crystal; symmetry; case; experiment; theory; remark; result
Rh4Zn2SnSi; P4/mmm; -; -; DFT (r2SCAN); -; density of states within about 0.4 eV of the Fermi level 0.305 states/eV per atom
arsenic triselenide (As2Se3); C2/m; -; As2Se3 (amorphous): optical gap = 1.76 eV (Tauc plot); r2SCANh; -; "calculated widest gap near the Fermi level 1.138 eV; calculated gap between filled and empty levels 1.138 eV"
ordered Mg0.8Zn0.2Cu; P4/mmm; (110)-oriented surface, 8.7 Å thick; -; HSEsol; -; calculated band gap 0.00 eV
PdAl6Ge2; P31m; neutral Ge vacancy, 27-atom cell; -; DFT-PBEsol; -; "mean outward shift of the defect site's first shell of neighbours -0.209 Å; largest shift of a host atom 0.327 Å"
Zr4NiS8; C2/m; (100)-oriented surface, 12.5 Å thick; -; DFT-PBEsol; -; "mean distance to the nearest neighbour 2.410 Å; distance between the film's outermost nuclei 12.14 Å; shortest distance between two atoms 2.288 Å"
BaCaTi2O6; Pmm2; -; -; r2SCAN+rVV10; -; hole mass (harmonic mean over directions) 1.245 m_e
D022 tantalum trialuminide; -; Ti incorporated on the Al sublattice (site 1 of 2), 6.67% Ti substitution; -; hybrid DFT (HSE06); -; density of states within about 0.4 eV of the Fermi level 0.193 states/eV per atom
NaAgGa2S4; I-4; neutral Ga monovacancy (site 2 of 2), 32-atom supercell; -; DFT (r2SCAN); -; "calculated widest gap near the Fermi level 1.994 eV; calculated gap between filled and empty levels 0.000 eV"
Ti3PdNi2; P4/mmm; (110)-oriented surface, 7.9 Å thick; -; vdW-DF2; -; work function 3.71 eV
Zr2SeTe3; P-3m1; sheet, 3 layers; -; r2SCAN+D3(BJ); -; density of states within about 0.2 eV of the Fermi level 0.142 states/eV per atom
BeZnS2; Pna21; -; -; hybrid DFT (HSE06); -; "lattice constant a 6.246 Å; lattice constant b 7.272 Å; lattice constant c 5.954 Å; density 3.402 g/cm³; mean distance to the nearest neighbour 2.164 Å; shortest distance between two atoms 2.102 Å"
magnesium germanium arsenide (MgGeAs2); I-42d; vanadium incorporated on the Mg sublattice, 1/10 substitution; -; hybrid DFT (HSE06); -; "calculated gap between filled and empty levels 0.995 eV; net spin moment of the cell 3 μB; largest spin moment on one atom 2.503 μB"
ordered Mg0.75Cd0.25O; Pmn21; -; -; DD-PBE0; -; "calculated widest gap near the Fermi level 4.932 eV; calculated gap between filled and empty levels 4.932 eV"
HfZr2Fe7Co2; C2; -; -; DFT-PBEsol; -; net moment 0.83 μB per atom
LaHfNO2; I212121; C incorporated on the N sublattice, 1/6 substitution; -; hybrid DFT (HSE06); doubtful: it includes the strain energy of another functional's geometry; substitution energy 4.52 eV
BeCdHgS3; P3m1; (11-20)-oriented surface, 7.8 Å thick; -; hybrid DFT (HSE06); -; surface energy 0.10 J/m²
ZrZn3; P63/mmc; neutral Zn monovacancy, 24-atom supercell; -; mBEEF; -; density of states within about 0.4 eV of the Fermi level 0.431 states/eV per atom
zinc perrhenate (ZnRe2O8); P-3m1; 2D slab, 1L; -; rev-vdW-DF2; -; cleavage energy 0.33 J/m²
Sc2Zn2O5; P-3m1; -; -; SevenNet-l3i5 (machine-learned potential); -; energy of formation -2.43 eV per atom
barium disilicide (BaSi2); P6/mmm; -; BaSi2 (Pnma): formation enthalpy = -36.6 kcal/mol (298 K); hybrid DFT (HSE06); doubtful: it includes the strain energy of another functional's geometry; energy of formation -0.33 eV per atom
gallium fluoride (GaF3); Cmcm; neutral F monovacancy (site 2 of 4), Ga-rich limit, 24-atom supercell; -; DFT (r2SCAN); -; defect formation energy 2.06 eV
GdSn3; P4/mmm; -; -; BEEF-vdW; -; "density of states within about 0.4 eV of the Fermi level 0.882 states/eV per atom; largest spin moment on one atom 6.689 μB"
Hf4C2AsTe; P-6m2; (11-20)-oriented surface, 6.9 Å thick; -; DFT (r2SCAN); -; work function 3.99 eV
ThCdNAs; R-3m; P substituting for N, 1 in 8; -; DFT-PBEsol; -; "calculated widest gap near the Fermi level 0.440 eV; calculated gap between filled and empty levels 0.440 eV"
Tl2ZnF4; I4/mmm; (100)-oriented surface, 8.2 Å thick; -; HISS; doubtful: it includes the strain energy of another functional's geometry; surface energy 0.20 J/m²
lanthanum lutetium oxide (LaLuO3); P3m1; (11-20)-oriented surface, 7.5 Å thick; -; SCAN; doubtful: it includes the strain energy of another functional's geometry; surface energy 1.16 J/m²
scandium oxychloride (ScOCl); -; Br incorporated on the Cl sublattice in a sheet, 1/8 substitution; -; DFT-PBEsol; -; "calculated widest gap near the Fermi level 3.871 eV; calculated gap between filled and empty levels 3.871 eV"
In6PSb5; C2; -; -; SevenNet-0+D3(BJ) (machine-learned potential); -; elastic Debye temperature 148.6 K
ZrPd7As2; I4/mmm; (100)-oriented surface, 4.0 Å thick; -; r2SCAN+D3(BJ)-ATM; -; surface energy 1.58 J/m²
Ca4PBr5; C2/m; Ge substituting for P, 1 in 4; -; BEEF-vdW; doubtful: it includes the strain energy of another functional's geometry; substitution energy 2.66 eV
RuFeIr3; C2/m; -; -; DFT-PBEsol; -; "longitudinal speed of sound in a polycrystal 5.402 km/s; transverse speed of sound in a polycrystal 3.007 km/s; elastic Debye temperature 420.5 K"
strontium iodide (SrI2); Pbca; Cl incorporated on the I sublattice (3-fold site), 1/16 substitution; -; hybrid DFT (HSE06); -; substitution energy -0.84 eV